| Crystal | Symmetry | Case | Functional | Remark | Result |
|---|---|---|---|---|---|
| YNi2SiP | I4mm | - | MS-B86bl | - | average DOS within approximately ±0.2 eV of the Fermi level 0.404 states/eV per atom |
| ZrNi2Ge2 | P4/nmm, No. 129 | - | DFT (r2SCAN) | - | average DOS within approximately ±0.2 eV of the Fermi level 0.455 states/eV per atom |
| InAg3 | P6_3/mmc, No. 194 | (10-10) surface plane, 10.2 Å thick film | DFT (PBEsol) | doubtful | average DOS within approximately ±0.2 eV of the Fermi level 0.311 states/eV per atom |
| Ni2LaSbN | Cmcm, No. 63 | (100) surface plane, 5.6 Å thick film | DFT (PBEsol) | - | average DOS within approximately ±0.2 eV of the Fermi level 0.878 states/eV per atom |
| Zr2AsN | - | (110) film, about 8 Å thick ({100} on the underlying cubic axes) | AM05 | - | average DOS within approximately ±0.2 eV of the Fermi level 0.462 states/eV per atom |
| NpS2 | P4/nmm, No. 129 | (001) surface plane, 14.9 Å thick film | DFT (PBEsol) | - | average DOS within approximately ±0.2 eV of the Fermi level 1.906 states/eV per atom; spin polarisation near the Fermi level 85.42 %; largest local spin magnetic moment μ_spin 3.549 μB |
| FeB-type zirconium monogermanide | - | (110) surface plane, 3.4 Å thick film | BEEF-vdW | - | average DOS within approximately ±0.2 eV of the Fermi level 0.890 states/eV per atom |
| In3Pt2Ca3 | P-62m, No. 189 | (10-10) surface plane, 12.7 Å thick film | v2-sregTM | doubtful | average DOS within approximately ±0.2 eV of the Fermi level 0.531 states/eV per atom |
| Al4Cu3Ag2Ti | Cm, No. 8 | - | optPBE-vdW | - | average DOS within approximately ±0.2 eV of the Fermi level 0.540 states/eV per atom |
| Mg2PtSn | P4/mmm | - | DFT (LDA) | doubtful | average DOS within approximately ±0.2 eV of the Fermi level 0.308 states/eV per atom |
| Nb (niobium) | P6_3/mmc, No. 194 | (10-10) surface plane, 9.4 Å thick film | r2SCAN+rVV10 | - | average DOS within approximately ±0.2 eV of the Fermi level 1.169 states/eV per atom |
| Ga2CoIr | P4/mmm, No. 123 | (110) surface plane, 8.3 Å thick film | r2SCAN+rVV10 | - | average DOS within approximately ±0.2 eV of the Fermi level 0.415 states/eV per atom; spin polarisation near the Fermi level -15.08 %; largest local spin magnetic moment μ_spin 1.100 μB |
| BiIn3Te4 | I4/mmm, No. 139 | (100) surface plane, 12.5 Å thick film | HISS | doubtful | average DOS within approximately ±0.2 eV of the Fermi level 0.375 states/eV per atom |
| SnPt2SrAs | P2_1/m, No. 11 | (010) surface plane, 4.5 Å thick film | rMS-RPBEl | - | average DOS within approximately ±0.2 eV of the Fermi level 0.428 states/eV per atom |
| RuMo5Nb6 | Immm, No. 71 | (001) surface plane, 6.8 Å thick film | HISS | - | average DOS within approximately ±0.2 eV of the Fermi level 0.833 states/eV per atom |
| ZnLaSi | P-6m2, No. 187 | (11-20) surface plane, 10.4 Å thick film | hybrid DFT (HSE06) | - | average DOS within approximately ±0.2 eV of the Fermi level 0.535 states/eV per atom |
| GaZnPdRh | P4mm, No. 99 | (110) surface plane, 8.6 Å thick film | HSE12 | - | average DOS within approximately ±0.2 eV of the Fermi level 0.244 states/eV per atom |
| Sc3Sn | Pm-3m | (111) surface, 10.3 Å film | rev-vdW-DF2 | - | average DOS within approximately ±0.2 eV of the Fermi level 1.894 states/eV per atom |
| Ga3FeSc4 | P4/mmm, No. 123 | (110) surface plane, 11.3 Å thick film | DFT (PBEsol) | - | average DOS within approximately ±0.2 eV of the Fermi level 0.808 states/eV per atom |
| IrPd5 | P-6m2 | (11-20) surface, 8.2 Å film | DFT (PBEsol) | - | average DOS within approximately ±0.2 eV of the Fermi level 1.960 states/eV per atom |
| Nb2CN | P-6m2 | (11-20) surface, 7.5 Å film | DFT (r2SCAN) | - | average DOS within approximately ±0.2 eV of the Fermi level 0.612 states/eV per atom |
| Sr4Sb2N | I4/mmm, No. 139 | (100) surface plane, 7.5 Å thick film | DFT (PBEsol) | - | average DOS within approximately ±0.2 eV of the Fermi level 0.702 states/eV per atom |
| VPd | P4/nmm | (001) surface, 11.9 Å film | BEEF-vdW | doubtful | average DOS within approximately ±0.2 eV of the Fermi level 1.419 states/eV per atom |
| V2RuBaO8 | P-3m1, No. 164 | (10-10) surface plane, 4.8 Å thick film | DFT (PBEsol) | - | average DOS within approximately ±0.2 eV of the Fermi level 0.628 states/eV per atom; spin polarisation near the Fermi level 86.17 %; largest local spin magnetic moment μ_spin 0.457 μB |
| Au2MgCa | R-3m, No. 166 | (11-20) surface plane, 4.7 Å thick film | DFT (r2SCAN) | - | average DOS within approximately ±0.2 eV of the Fermi level 0.430 states/eV per atom |
| Zn2La3Sr | P4/mmm, No. 123 | (101) surface plane, 7.2 Å thick film | hybrid DFT (HSE06) | doubtful | average DOS within approximately ±0.2 eV of the Fermi level 0.997 states/eV per atom |
| Sn6Ru4Sc | I-42m, No. 121 | (001) surface plane, 14.6 Å thick film | hybrid DFT (HSE06) | - | average DOS within approximately ±0.2 eV of the Fermi level 0.312 states/eV per atom |
| ZrMn2Ge2 | I4/mmm, No. 139 | (100) surface plane, 7.5 Å thick film | DFT (PBEsol) | - | average DOS within approximately ±0.2 eV of the Fermi level 0.811 states/eV per atom; spin polarisation near the Fermi level 1.07 %; largest local spin magnetic moment μ_spin 2.866 μB |
| WFr2Br6 | - | film, in (111) orientation,, ≈12-Å-thick layer with the outermost Br substituted by I, indices in the ordered crystal's lattice basis | optB86b-vdW | - | average DOS within approximately ±0.2 eV of the Fermi level 1.202 states/eV per atom |
| D022 niobium trialuminide | I4/mmm, No. 139 | - | DFT (r2SCAN) | - | average DOS within approximately ±0.2 eV of the Fermi level 0.139 states/eV per atom |
| AuSn2 | C2/c | (001) surface, 10.7 Å film | DFT (PBEsol) | doubtful | average DOS within approximately ±0.2 eV of the Fermi level 0.512 states/eV per atom |
| ZrTiMoPd | F-43m | (110) surface, 6.8 Å film | hybrid DFT (HSE06) | - | average DOS within approximately ±0.2 eV of the Fermi level 0.666 states/eV per atom |